DFT results

BaCu9Ge4 (I4/mcm) | r2SCAN | E_f: -0.16 eV atom⁻¹